Calculated properties

When WMoS4 (Cm) is calculated with PBE+D3(BJ), the mean interlayer distance is 6.011 Å.

When NbS2Cl2 (C2/m) is calculated with PBE+D3(BJ), the mean interlayer distance is 6.136 Å.

We ran PBE+D3(BJ) on In2SeS (Cm) and found that its mean interlayer distance is 8.196 Å.

When SnGeS4 (P2/m) is calculated with PBE+D3(BJ), the mean interlayer distance is 5.769 Å.

When LiNH2O3 (P21/c) is calculated with rev-vdW-DF2, the mean interlayer distance is 7.087 Å.

When hafnium vanadium sulfide (HfVS4) (C2/m) is calculated with PBE+D3(BJ), the mean interlayer distance is 5.641 Å.

We ran r²SCAN+D3(BJ) on Hf3SSe3Te2 (Cm) and found that its mean interlayer distance is 6.407 Å.

We ran rev-vdW-DF2 on CrPSe4 (C2/m) and found that its mean interlayer distance is 6.329 Å.

We ran PBE+D3(BJ) on As2Se3 (C2/m) and found that its mean interlayer distance is 6.566 Å.

We ran r²SCAN+D3(BJ) on Sn2S3Se (Cm) and found that its mean interlayer distance is 6.033 Å.

We ran PBE+D3(BJ) on GaNbS2Se2 (Pm) and found that its mean interlayer distance is 5.743 Å.

When BiSbTe3 (C2/m) is calculated with PBE+D3(BJ), the mean interlayer distance is 10.00 Å.

We ran PBE+D3(BJ) on W3MoSTe7 (Pm) and found that its mean interlayer distance is 13.36 Å.

We ran PBE+D3(BJ) on HfTiS2Se2 (Pm) and found that its mean interlayer distance is 5.837 Å.

We ran PBE+D3(BJ) on HfSn2S5Se (Cm) and found that its mean interlayer distance is 5.878 Å.

We ran rev-vdW-DF2 on Si3C5 (Cm) and found that its mean interlayer distance is 5.903 Å.

When TaNbS2Se2 (C2/m) is calculated with PBE+D3(BJ), the mean interlayer distance is 6.193 Å.

We ran r²SCAN+D3(BJ) on W2Mo2S5Se3 (Cm) and found that its mean interlayer distance is 6.325 Å.

We ran r²SCAN+rVV10 on Bi3SbSeTe5 (Cm) and found that its mean interlayer distance is 10.35 Å.

When WMoSe3Te (C2/m) is calculated with r²SCAN+D3(BJ), the mean interlayer distance is 6.695 Å.

We ran PBE+D3(BJ) on HgPBr (Cm) and found that its mean interlayer distance is 5.125 Å.

When alpha-molybdenum(III) chloride (C2/m) is calculated with rev-vdW-DF2, the mean interlayer distance is 6.035 Å.

We ran PBE+D3(BJ) on titanium tin selenide (TiSnSe4) (P2/m) and found that its mean interlayer distance is 5.798 Å.

We ran PBE+D3(BJ) on Ge3Si3P4As2 (Cm) and found that its mean interlayer distance is 6.319 Å.